Simulation summary

formula  case  method  magnetic moment within the SiF's atomic spheres (at 107.8 fs) [μB]  magnetic moment within the SiF's atomic spheres (at 134.8 fs) [μB]  magnetic moment within the SiF's atomic spheres (at 166.3 fs) [μB]
Si0.5Ge0.5(100)-(2×1), with one H on each dimer atom, then modified (H replaced by F: 3.3 per nm²)  recoil ejection of SiF from the surface, 7.502 eV center-of-mass recoil of SiF along the outward normal, with its Si atom 1.52 Å below the highest atom and 3 Si-Ge bonds to the substrate, cell area 1.22 nm², T = 0 K, one trajectory  r2SCAN molecular dynamics  0.17  0.21  0.23